| crystal | symmetry | system | theory | remark | total spin moment ms of the cell [Bohr magnetons] | largest on-site spin moment [Bohr magnetons] |
|---|---|---|---|---|---|---|
| trigonal In3PAs2 | P3m1 | V_In^{0} (site 6 of 6), 48 atoms per supercell | r2SCAN+rVV10 | doubtful: the moment doesn't fit the electron count, so bands are partly filled on this k-mesh | 0.556 | 0.123 |
| rhombohedral NaLi4NBr2 | R-3m | V_Na^{0}, 32 atoms per supercell | r2SCAN | doubtful: the moment doesn't fit the electron count, so bands are partly filled on this k-mesh | 0.778 | 0.188 |
| Rb2CdSn | Cmcm | neutral Sn vacancy, 32-atom cell | r2SCAN | doubtful: the moment doesn't fit the electron count, so bands are partly filled on this k-mesh | 0.754 | 0.042 |
| hexagonal CsNiBr3 | P6_3/mmc | V_Ni^{0}, 30 atoms per supercell | r2SCAN | - | 8 | 1.508 |
| monoclinic PbTi3O7 | P2_1/m | Ag_Pb, 1 of 4 replaced | PBEsol | - | 0.999 | 0.370 |
| ZrP2O6F2 | - | V_F^{0} in a sheet, 33 atoms per supercell | r2SCAN+D3(BJ)-ATM | - | 1 | 0.148 |
| trigonal RaAlO6I | P312 | I_i^{0}, 27 atoms per supercell | r2SCAN | doubtful: the cell's symmetry or starting geometry may have kept it from a lower structure | 1 | 0.504 |
| MgV2O2F8 | - | neutral F vacancy (site 2 of 3) in a sheet, 26-atom cell | r2SCAN+D3(BJ)-ATM | - | 1 | 0.412 |